First-principles data

[r2SCAN meta-GGA] excess Mo atom in non-crystalline Cu50Ta50, initially placed in the largest voids and relaxed, averaged over sites (remark: not checked against measurements; a learned potential made the glass): solution energy (against bulk Mo) = 1.08 eV, solution energy at the easiest hop's saddle (against bulk Mo) = 2.05 eV
[HSE06 hybrid DFT] Ti adatom on a freestanding 2H-MoSe2 monolayer (remark: not checked against measurements): formation energy when neutral (from hcp Ti) = 1.92 eV
[scalar-relativistic r2SCAN] an isolated pair of neutral Sn and Hg atoms, lowest electronic state found: highest occupied orbital energy (0.4 Å apart) = -3.09 eV, highest occupied orbital energy (0.45 Å apart) = -5.53 eV, highest occupied orbital energy (0.5 Å apart) = -6.38 eV, highest occupied orbital energy (0.6 Å apart) = -2.60 eV, highest occupied orbital energy (0.7 Å apart) = -4.02 eV, highest occupied orbital energy (0.8 Å apart) = -5.23 eV
[transition-state theory on rev-vdW-DF2//r2SCAN+rVV10] a-Al2O3 (7.2 OH/nm²), reaction [C5H7O2]* + MoO2Cl2 → Cl* + [C5H7O2]MoO2Cl* at a full inhibitor layer of acetylacetone (enol) (bound by Hacac + OH* → C5H7O2* + H2O; 3.6 per nm²), surface cell area 1.11 nm², p = 10 Pa (remark: not checked against measurements; a product has no bond to the surface, and might desorb; from a constrained structure, not a true saddle; one patch of a glass that a learned potential made; the product can fall back, so it assumes a further step that takes 1 s; the slab has a lower form; with estimated vibrations): log10 of the net rate per site in s⁻¹, ignoring competing reactions (250 °C) = -9.9, log10 of the net rate per site in s⁻¹, ignoring competing reactions (400 °C) = -7.8, log10 of the net rate per site in s⁻¹, ignoring competing reactions (550 °C) = -7.0
[r2SCAN meta-GGA] MoSi2 (space group I4/mmm), Cr on Mo's site at the stacking fault on (110), rigid-body shift (1/4)[1-11]: Bader charge of Cr (on the site nearest the fault plane) = 0.46 e, distance from Cr to its nearest atom (on the site nearest the fault plane) = 2.521 Å, Bader charge of Cr (far from the fault) = 0.45 e, distance from Cr to its nearest atom (far from the fault) = 2.555 Å, relaxation volume (far from the fault) = -4.5 Å³
[scalar-relativistic CCSD(T)] free pair of neutral yttrium and thallium atoms, lowest-energy state found, with respect to the isolated atoms (remark: not checked against measurements; lacks spin-orbit coupling, which matters here): interaction energy (1.1 Å apart) = 180.9 eV, interaction energy (1.2 Å apart) = 120.6 eV, interaction energy (1.3 Å apart) = 81.94 eV, interaction energy (1.4 Å apart) = 56.41 eV, interaction energy (1.5 Å apart) = 39.08 eV, interaction energy (1.6 Å apart) = 27.17 eV
[r2SCAN + Boltzmann transport with a constant mean free path] YCuP2 (space group P4/nmm), r2SCAN structure (remark: not checked against measurements): transverse orbital magnetoresistance Δρ/ρ (averaged over three axes, with field times mean free path at 100 T nm) = 0.77 %, transverse orbital magnetoresistance Δρ/ρ (averaged over three axes, with field times mean free path at 1000 T nm) = 40 %, longitudinal orbital magnetoresistance Δρ/ρ (averaged over three axes, with field times mean free path at 100 T nm) = 0.12 %, longitudinal orbital magnetoresistance Δρ/ρ (averaged over three axes, with field times mean free path at 1000 T nm) = 1.7 %
[r2SCAN meta-GGA] monoclinic HfO2 (space group P21/c), C on O's site, threefold O site, charge -2: distance from C to Hf (the nearest Hf) = 2.01 Å, stretching force constant between C and Hf (the nearest Hf) = 16.2 eV/Å², distance from C to Hf (the 2nd nearest Hf) = 2.02 Å, stretching force constant between C and Hf (the 2nd nearest Hf) = 14.2 eV/Å², distance from C to Hf (the 3rd nearest Hf) = 2.07 Å, stretching force constant between C and Hf (the 3rd nearest Hf) = 10.1 eV/Å²
[ωB97M-V/SMD//B3LYP-D4] the aqueous reaction HF + Ge(GeH3)3(SiH2OH) → SiH2F(OH) + GeH(GeH3)3, undissociated molecules at 1 mol/L in pure water, no explicit solvent (remark: checked against only a few measurements; the continuum hydrates HF too weakly): Gibbs energy of reaction at 25 °C = -122.7 kJ/mol, electronic energy of reaction = -112.5 kJ/mol
[LAK on r2SCAN geometries] InGaZnO4 in a low-density amorphous state at 5.53 g/cm³, Ga atom (bonded to 4 O; 3.15 Å from the defect) at an O vacancy holding two H (charge +2; as one H on metal and a hydroxyl; the missing O was bonded to 2 In, 1 Ga and 1 Zn; nearest metals Ga at 1.7 Å, Zn at 2.0 Å, In at 2.6 Å, In at 2.9 Å and Ga at 3.1 Å) (remark: such values missed their lab check; a learned potential made the glass): quadrupole coupling C_Q of ⁷¹Ga = -25.2 MHz
[transition-state theory on HSE06-D3(BJ)//r2SCAN+rVV10 with a ωB97M-V cluster correction] α-cristobalite SiO2 cut along the (101) plane and hydroxylated to 4.9 Q³ Si–OH groups per nm², etch step (*O)2SiF2 + NH3(g) → (*O)SiF2(NH2) + *OH (NH3 breaking the Si-O back bond; once the site has reacted with 1 HF), 1.63 nm² supercell (remark: r2SCAN+rVV10 missed its lab check on barriers): log10 of the rate of crossing the barrier in s⁻¹ (from the gas at 1 Torr, per free site, 250 °C) = -6.4, log10 of the rate of crossing the barrier in s⁻¹ (from the gas at 1 Torr, per free site, 600 °C) = -3.0, log10 of the rate constant of crossing the barrier in s⁻¹ (from the adsorbed state, 25 °C) = -12.6, log10 of the rate constant of crossing the barrier in s⁻¹ (from the adsorbed state, 250 °C) = -2.1, log10 of the rate constant of crossing the barrier in s⁻¹ (from the adsorbed state, 600 °C) = 3.5
[rev-vdW-DF2] cyclic surface species [CCCHCHCH] on the Al termination of RuAl(100): net Bader charge on the adsorbate = -2.22 e, work function change on adsorption (one adsorbate per 1.07 nm²) = 0.27 eV, highest harmonic wavenumber of the adsorbate = 3098 cm-1
[RPBE ΔSCF on r2SCAN+rVV10 geometries] uncovered (0001) face of ruthenium, surface Ru atom (bonded to 9 Ru, and to N and Zr of the adsorbate; 0.2 Å above the adsorbate-free surface's top heavy atom) beside intact adsorbed Zr(NMe2)4, surface coverage 0.99 nm⁻² (remark: its lab check passed, but had no case like this): core-level Ru 3d5/2 binding energy (from the Fermi level, calibrated to one measured line) = 279.78 eV, core-level Ru 3d5/2 binding-energy shift (relative to the substrate's own line) = -0.22 eV
[scalar-relativistic Hartree-Fock] an isolated pair of neutral Si and Rb atoms, lowest electronic state found, relative to the separate atoms (remark: not checked against measurements): interaction energy (1.8 Å apart) = 7.576 eV, interaction energy (2 Å apart) = 4.399 eV, interaction energy (2.2 Å apart) = 2.473 eV, interaction energy (2.4 Å apart) = 0.828 eV, interaction energy (2.6 Å apart) = -0.182 eV
[harmonic transition-state theory on optB88-vdW//rev-vdW-DF2] reaction Mo((CH3)3CN)2Cl2* + BH2* → Mo((CH3)3CN)2Cl* + BH2Cl* on Mo(110) (remark: the same calculation in rev-vdW-DF2 missed its lab check on barriers): log10 of the forward rate constant in s⁻¹ (200 °C, per site at unit coverages) = 1.7, log10 of the forward rate constant in s⁻¹ (300 °C, per site at unit coverages) = 3.5, log10 of the forward rate constant in s⁻¹ (400 °C, per site at unit coverages) = 4.8, log10 of the backward rate constant in s⁻¹ (300 °C, per site at unit coverages) = 11.2
[RPBE//rev-vdW-DF2] NH3 + Cl → NH2 + HCl reaction with all species adsorbed on W(110) (remark: not checked against measurements): reaction energy (each species adsorbed separately) = 1.46 eV
[ωB97M(2)//PBE0-D3(BJ)] gas-phase reaction GaH2(SH) → GaH + H2S (remark: not checked against measurements): reaction enthalpy at 298 K = 158.8 kJ/mol
[detailed balance with unit sticking on RPBE//rev-vdW-DF2] TiBr4 adsorbed on Al-terminated Al3Ti(110) (remark: the same calculation in rev-vdW-DF2 missed its lab check on binding energies; the program warned about an electronic state): log10 of the desorption rate constant in s⁻¹ (200 °C) = 7.5, log10 of the desorption rate constant in s⁻¹ (300 °C) = 9.1, log10 of the desorption rate constant in s⁻¹ (400 °C) = 10.3
[HSE06 on r2SCAN geometries] 3C-SiC (F-43m) with Sb on 6.25% of the C sites (3.0×10²¹ cm⁻³), periodic array of neutral dopants, at the undoped r2SCAN lattice, no spin-orbit coupling (remark: not checked against measurements): band velocity relative to the undoped band's (corrected for the array's band folding, at the Fermi surface) = 1.07, spectral weight kept by the unfolded band (at the Fermi surface) = 71 %, share of the band on Sb (at the Fermi surface) = 9.8 %, share of the band on the replaced atom before doping (at the Fermi surface) = 1.5 %
[rev-vdW-DF2 on r2SCAN+rVV10 geometries] one Sn atom on suspended single-layer 1H-WSe2 containing one W vacancy (remark: not checked against measurements; assumes that the spin changes freely; leaving the opening costs more): barrier to pass through the sheet from its deepest site = 1.88 eV
[r2SCAN+rVV10] wurtzite Al0.83Sc0.17N with Y on 4.17% of the cation sites, stress-free, one quasi-random Al38Sc8Y2N48 cell: mean Born effective charge of N (perpendicular to c) = -2.68 e, mean Born effective charge of N (along c) = -2.82 e
[r2SCAN+rVV10] shorted GaN thin-film capacitor (wurtzite structure, (0001) orientation) with TiB2(0001) electrodes terminated by titanium, 8 cation planes thick, AlB2-type TiB2 strained to fit the film, abrupt single-domain model, at the interface that the polarization points away from (remark: not checked against measurements; the electrode is strained by up to 5.2%): distance from the film's outermost cations to the electrode's first plane = 2.62 Å, buckling of the electrode's first plane = 0.00 Å, Bader charge of the nearer half of the electrode = 5.35 e/nm², mean Bader charge of the film's outermost N = -1.67 e, greatest height of the film's N beyond its outermost cations = 0.63 Å
[PBE0-D3(BJ)/SMD//B3LYP-D4] Al–O bond cleavage in Al(OH)2(H2O)-OAl(OH)2(H2O) (a cluster model of Al2O3) by HCl in aqueous solution, 3 additional explicit water molecules, 1 M preassociated etchant, incoming ligand binds to the metal first (remark: this method missed its lab check; the change with temperature is unreliable; the metal has fewer neighbors than in many solids, so may react far more easily than its film; the metal may hold too few waters; ωB97M-V's barriers on metals are below measured ones; forms with a further bridge, which can be much lower, were left out): log10 of the Eyring rate per bond in s⁻¹ (80 °C, 1 mol/L of preassociated etchant) = 4.4
[transition-state theory on r2SCAN+rVV10] clean Ge(001)-2×1, strained by −3.0% in its plane, reaction GeH4(g) → GeH3* + H* (dissociative adsorption) at the two atoms of one dimer (bare Ge and bare Ge), 2.41 nm² cell (remark: this method missed its lab check on barriers): log10 of the rate of crossing the barrier in s⁻¹ (from the gas at 1 Torr, per free site, 300 °C) = 0.3, log10 of the rate of crossing the barrier in s⁻¹ (from the gas at 1 Torr, per free site, 400 °C) = 0.7, log10 of the rate of crossing the barrier in s⁻¹ (from the gas at 1 Torr, per free site, 500 °C) = 1.1, log10 of the rate constant of crossing the barrier in s⁻¹ (from the adsorbed state, 300 °C) = 6.7, log10 of the rate constant of crossing the barrier in s⁻¹ (from the adsorbed state, 400 °C) = 7.6, log10 of the rate constant of crossing the barrier in s⁻¹ (from the adsorbed state, 500 °C) = 8.2